First-principles data

FrAu3S2 (P-3m1, trigonal); r2SCAN+rVV10; electron effective mass: 0.35 m₀